Task: estimate the r2SCAN meta-GGA result for the v_Hf× defect in Sc2HfN3 (P-3m1) (24-atom supercell, referenced to the pure elements).
Answer: formation energy 5.07 eV